formula & space group & functional & calculated least direct gap [eV] & density [g/cm³] & energy above competing phases [meV/atom] \\
\hline
SrTi$_3$O$_7$ & P2$_1$/m & HSE & 4.57 & 4.27 & 4 \\